HSE06 run on beta-molybdenum disilicide [#180], Fe substituting for Mo, 1 out of 9 finished: theoretical highest occupied to lowest unoccupied eigenvalue gap = 0.058 eV, M_tot per cell = 2 Bohr magnetons, largest on-site spin moment = 2.608 Bohr magnetons
HISS run on InVSe2 [#187], (11-20) surface plane, 8.2 Å slab finished: electronic density of states near the Fermi level (within about 0.2 eV) = 0.268 states/eV per atom
PBEsol run on Sc4CdGa11 [#38], near configuration finished: electronic density of states near the Fermi level (within about 0.4 eV) = 0.344 states/eV per atom, E(pair) − E(isolated defects) = -0.011 eV
MACE-MPA-0 (machine-learned potential) run on SrZn3 [R-3m] (remark: without LO-TO splitting) finished: highest-frequency Γ mode without LO–TO splitting = 167 cm⁻¹
rVV10 run on YSb4Te7 [#164], Nb substituting for Sb (6-fold site), 1 out of 12 finished: a-axis length = 4.440 Å, lattice parameter c = 23.86 Å, ⟨d⟩ from the doped site to its 6 NNs = 2.880 Å, volume change per atom = -1.052 %
r2SCAN+D3(BJ)-ATM run on Nb2GaC [R-3m] (remark: doubtful: it includes the strain energy of another functional's geometry) finished: formation energy from the elements = -0.55 eV atom⁻¹
r2SCAN+rVV10 run on NbCo2Te3 [#11], neutral Co monovacancy (9-fold site), relative to the pure elements, supercell of 24 atoms finished: formation enthalpy = 0.41 eV
PET-MAD-S 1.6 (machine-learned potential) run on ZrTa3C4 [#139], neutral Ta monovacancy (site 1 of 2), relative to the pure elements, supercell of 40 atoms finished: formation enthalpy = 4.91 eV